## C2H6N10O2 [No. 2]
HSE06+D3 results
remark: doubtful
hole mass (harmonic mean over directions): 4.040 m_e

## Ta7NbC4 [Pm]
DFT-PBEsol results
formation energy: -0.6 eV/atom

## Ga2 Ni6 Zn1 [No. 12]
PET-OMat-S (machine-learned potential) results
volume: 12 Å³/atom

## Hg1 Ir1 S4 [No. 10]
DFT (r2SCAN) results
bulk modulus: 63 GPa

## Zr2Al3Ni [R-3m]
hybrid DFT (HSE06) results
volume: 17 Å³/atom

## Ag12 Au1 In3 [No. 123]
SevenNet-l3i5 (machine-learned potential) results
remark: without LO-TO splitting
highest zone-center phonon: 133 cm-1

## Co1 Cu4 Ti3 [No. 99]
MACE-MPA-0 (machine-learned potential) results
bulk modulus: 128 GPa

## F4 Rb1 Sb1 [No. 5]
hybrid DFT (HSE06) results
calculated smallest direct gap: 5.738 eV

## Cs1 Sn1 Te2 [No. 140]
DFT (r2SCAN) results
volume: 41 Å³/atom

## Hg1 Pb2 Se1 Te2 [No. 139]
DFT (LDA) results
formation energy: -0.2 eV/atom

## Co4 Sb3 Sn1 Ti8 [No. 8]
DFT-PBEsol results
mean distance from the Ti site to its first shell of neighbours: 2.456 Å

## boron monoselenide [No. 225]
r²SCAN+rVV10 results
density of states within about 0.2 eV of the Fermi level: 0.244 states/eV per atom
mean Fermi velocity: 15.52 10⁵ m/s
shear modulus (Hill average): 85.60 GPa
Young's modulus (Hill average): 208.2 GPa
energy relative to the R3m structure: 1134 meV/atom
Poisson's ratio (Hill average): 0.216

## Cl6 Cu1 Na2 Sn1 [No. 146]
hybrid DFT (HSE06) results
calculated band gap: 0.0 eV

## HfTi5Sn4 [P4/m], +0.75% biaxial strain in the (001) plane
MACE-MPA-0 (machine-learned potential) results
energy relative to the unstrained cell: 0.917 meV/atom
mean in-plane stress, positive in tension: 0.971 GPa

## Au1 Co2 Sn2 [No. 51], on the lattice of CuCo2Sn2
DFT-PBEsol results
density of states within about 0.2 eV of the Fermi level: 0.635 states/eV per atom
spin polarisation near the Fermi level: -12.24 %
largest spin moment on one atom: 0.236 μB

## Lu1 S4 Ta1 [No. 13]
DFT-PBEsol results
formation energy: -1.3 eV/atom

## Ag9 Au1 [No. 47]
PET-MAD-S 1.6 (machine-learned potential) results
shear modulus (Hill average): 29.39 GPa
Young's modulus (Hill average): 79.33 GPa
Poisson's ratio (Hill average): 0.349
longitudinal speed of sound in a polycrystal: 3.385 km/s
transverse speed of sound in a polycrystal: 1.628 km/s
elastic Debye temperature: 209.9 K

## L12 VCo3, +2.4% biaxial strain in the (001) plane
DFT-PBEsol results
density of states within about 0.2 eV of the Fermi level: 0.908 states/eV per atom
mean Fermi velocity: 2.648 10⁵ m/s
energy relative to the unstrained cell: 16.13 meV/atom
mean in-plane stress, positive in tension: 9.748 GPa

## In1 Sb3 Te6 [No. 166], R-3m order with 17% unlike pairs
r²SCAN+D3(BJ) results
density of states within about 0.4 eV of the Fermi level: 0.156 states/eV per atom
energy relative to the R3m order: 1.362 meV/atom

## Bi1 Ca1 Sb1 Zn1 [No. 139]
PET-OMat-S (machine-learned potential) results
bulk modulus: 41 GPa

## Ga1 Si1 V4 [No. 123]
PET-MAD-S 1.6 (machine-learned potential) results
remark: without LO-TO splitting
highest zone-center phonon: 377 cm-1

## Ge4SiC [P3m1], -2% biaxial strain in the (0001) plane
DFT-PBEsol results
density of states within about 0.2 eV of the Fermi level: 0.217 states/eV per atom
energy relative to the unstrained cell: 8.510 meV/atom
mean in-plane stress, positive in tension: -3.386 GPa

## CaTl2Se2O8 [R-3m]
SOGGA results
electron effective mass: 0.58 m_e

## Ag4 Ge1 S8 Ti1 Zn2 [No. 5]
hybrid DFT (HSE06) results
calculated band gap: 2.5 eV

## Rh3NiGa2 [P-3m1], -1% uniaxial strain along [1-100]
DFT-PBEsol results
volume: 13 Å³/atom

## Al3 Co2 Cu1 [No. 123]
DFT-PBEsol results
volume: 12 Å³/atom

## In1 Nb6 Ti1 [No. 38], at 6 GPa
DFT-PBEsol results
density of states within about 0.2 eV of the Fermi level: 0.890 states/eV per atom

## Ni1 Pt2 Si3 [No. 160]
optB86b-vdW results
remark: doubtful: it includes the strain energy of another functional's geometry
formation energy: -0.4 eV/atom

## NbB2 [R-3m]
OFR2 results
density of states within about 0.2 eV of the Fermi level: 0.123 states/eV per atom

## Bi3 Pd8 Sb1 Sr4 [No. 42], +3% biaxial strain in the (010) plane, other dimensions held
DFT-PBEsol results
density of states within about 0.4 eV of the Fermi level: 0.453 states/eV per atom
energy relative to the unstrained cell: 14.74 meV/atom
mean in-plane stress, positive in tension: 3.078 GPa

## Ag3 P1 S2 Te2 [No. 7]
MS-B86bl results
remark: doubtful: it includes the strain energy of another functional's geometry
formation energy: 0.0 eV/atom

## Al3 Re1 Si2 Zr3 [No. 189], +3% uniaxial strain along [0001]
PET-OMAD-S (machine-learned potential) results
volume: 17 Å³/atom